Within r²SCAN+rVV10, YSc7In4N12 [I4mm] (remark: doubtful) is found to have a hole mass (harmonic mean over directions) of 0.407 m_e. Within DFT-PBE, Pd2TeSe3 [P21] is found to have a shortest distance between two atoms of 2.431 Å. A neutral vacancy in hexagonal close-packed Re (relative to the pure elements, supercell of 36 atoms) was studied in MACE-MPA-0 (machine-learned potential), where its formation energy equals 3.2 eV. A two-dimensional structure of In2SeS [P-3m1] (number of layers: 4) was studied in vdW-DF-cx, where its electron affinity equals 4.9 eV. Within WC, substitutional antimony in a sheet of P (x_Sb = 12.5%) is found to have a computed widest gap near the Fermi level of 1.549 eV and a computed gap between filled and empty levels of 1.549 eV. The (11-20) face of AgBaAs [P6_3/mmc] (film thickness 4.5 Å) was studied in MACE-MPA-0 (machine-learned potential), where its surface energy equals 0.6 J/m2. The (010) surface of NiZnS4 [P21/c] (11.4 Å film) was studied in DFT-PBEsol, where its density of states within about 0.2 eV of the Fermi level equals 0.460 states/eV per atom. Within revTPSS, a substitutional zirconium impurity at the tin site in SnOS [P2_13] (1/8 substitution) (remark: doubtful: it includes the strain energy of another functional's geometry) is found to have a substitution energy of -4.7 eV.